Sc12MoC7 (space group R-3) | r²SCAN | Re(ε) at 633 nm 2.1 | optical dielectric constant (imaginary part, 633 nm) 12
Sc4Ru3Si (space group P4/mmm) | r²SCAN | Re(ε) at 633 nm -0.39 | optical dielectric constant (imaginary part, 633 nm) 16
SrAu$_{10}$Bi (space group Pmmm) | r²SCAN | Re(ε) at 633 nm -8.8 | optical dielectric constant (imaginary part, 633 nm) 15
Fr2YbF4 (space group I4/mmm) | r²SCAN | Re(ε) at 633 nm 1.9 | optical dielectric constant (imaginary part, 633 nm) 0.37
Y$_{2}$NiAl$_{2}$ (space group Immm) | r²SCAN | Re(ε) at 633 nm -1.7 | optical dielectric constant (imaginary part, 633 nm) 16
Sc6P3TeS2 (space group C2/m) | r²SCAN | Re(ε) at 633 nm 5.6 | optical dielectric constant (imaginary part, 633 nm) 5.7
ZrPt$_{8}$Al$_{2}$ (space group Immm) | r²SCAN | Re(ε) at 633 nm -0.25 | optical dielectric constant (imaginary part, 633 nm) 26
LaPdCuAl2 (space group P4/nmm) | r²SCAN | Re(ε) at 633 nm -4.2 | optical dielectric constant (imaginary part, 633 nm) 13
Sr$_{5}$In$_{4}$ (space group C2/m) | r²SCAN | Re(ε) at 633 nm -4.5 | optical dielectric constant (imaginary part, 633 nm) 13
NiRhZn4 (space group C2/m) | r²SCAN | Re(ε) at 633 nm -5.6 | optical dielectric constant (imaginary part, 633 nm) 15
CaRhPt$_{2}$B (space group P4/mmm) | r²SCAN | Re(ε) at 633 nm 1.8 | optical dielectric constant (imaginary part, 633 nm) 31
Ca$_{6}$Ag$_{2}$Ga (space group Fmmm) | r²SCAN | Re(ε) at 633 nm -11 | optical dielectric constant (imaginary part, 633 nm) 5.9
SrAu$_{2}$Sn$_{2}$ (space group P4/nmm) | r²SCAN | Re(ε) at 633 nm -5.8 | optical dielectric constant (imaginary part, 633 nm) 14
Ti6Ni7Al16 (space group Fm-3m) | r²SCAN | Re(ε) at 633 nm 3.7 | optical dielectric constant (imaginary part, 633 nm) 26
Y2AuGa3 (space group Fmmm) | r²SCAN | Re(ε) at 633 nm -3.8 | optical dielectric constant (imaginary part, 633 nm) 18
LaMnRu (space group Imma) | r²SCAN | Re(ε) at 633 nm 1.3 | optical dielectric constant (imaginary part, 633 nm) 25
RhPt$_{3}$In$_{2}$ (space group Pmc2$_{1}$) | r²SCAN | Re(ε) at 633 nm -5.8 | optical dielectric constant (imaginary part, 633 nm) 23
Fr$_{3}$ZnF$_{6}$ (space group Fm-3m) | r²SCAN | Re(ε) at 633 nm 1.8 | optical dielectric constant (imaginary part, 633 nm) 0.08
Sr$_{3}$Pd$_{4}$Zn$_{2}$ (space group C2/m) | r²SCAN | Re(ε) at 633 nm -4.0 | optical dielectric constant (imaginary part, 633 nm) 8.9
TaPt$_{3}$ (space group P2$_{1}$/m) | r²SCAN | Re(ε) at 633 nm 14 | optical dielectric constant (imaginary part, 633 nm) 23
Mg$_{2}$TiTaN$_{4}$ (space group P2/m) | r²SCAN | Re(ε) at 633 nm 5.1 | optical dielectric constant (imaginary part, 633 nm) 0.44
ZrNb$_{2}$Al$_{4}$ (space group I4/mmm) | r²SCAN | Re(ε) at 633 nm 3.6 | optical dielectric constant (imaginary part, 633 nm) 18
Ti$_{2}$Rh$_{3}$Zn (space group P4/mmm) | r²SCAN | Re(ε) at 633 nm 10 | optical dielectric constant (imaginary part, 633 nm) 18
Ca$_{2}$Au$_{6}$Si$_{3}$ (space group P-62m) | r²SCAN | Re(ε) at 633 nm -7.3 | optical dielectric constant (imaginary part, 633 nm) 20
NbV2Ga2 (space group P4/mbm) | r²SCAN | Re(ε) at 633 nm 3.3 | optical dielectric constant (imaginary part, 633 nm) 24
AgInGa6 (space group Pmm2) | r²SCAN | Re(ε) at 633 nm -35 | optical dielectric constant (imaginary part, 633 nm) 37
CaIn$_{2}$Ge (space group P4/mmm) | r²SCAN | Re(ε) at 633 nm -23 | optical dielectric constant (imaginary part, 633 nm) 18
SrRuIrP$_{2}$ (space group I-4m2) | r²SCAN | Re(ε) at 633 nm 3.8 | optical dielectric constant (imaginary part, 633 nm) 15
TiRh5Ga4 (space group P4/mmm) | r²SCAN | Re(ε) at 633 nm 6.1 | optical dielectric constant (imaginary part, 633 nm) 19
thiospinel copper cobalt sulfide | r²SCAN | Re(ε) at 633 nm 11 | optical dielectric constant (imaginary part, 633 nm) 16
SrPd$_{2}$Pt (space group R-3m) | r²SCAN | Re(ε) at 633 nm -3.8 | optical dielectric constant (imaginary part, 633 nm) 21
Ca$_{3}$Cu$_{2}$Ga$_{7}$ (space group R-3m) | r²SCAN | Re(ε) at 633 nm -11 | optical dielectric constant (imaginary part, 633 nm) 20